Computed values

Formula & System & Method & Remark & Shortest interfacial S-Si bond, adsorbate S to substrate Si [Å] & Shortest interfacial Cl-Ni bond, adsorbate Cl to substrate Ni [Å] & Shortest interfacial O-Si bond, adsorbate O to substrate Si [Å] & Maximum adsorption-induced S–Cl bond length change [Å] & Maximum adsorption-induced S–O bond length change [Å] \\
\hline
SOCl2/NiSi(010) adsorption system, bare substrate, Pnma axes with b < a and b < c & associative (non-dissociative) adsorption at 0.89 nm⁻² & r2SCAN+rVV10 & the thin slab distorts; the surface is metastable, as it has a lower form; at best metastable, as a reacted form is lower in r2SCAN+rVV10 & 2.52 & 2.26 & 1.74 & 0.313 & 0.139 \\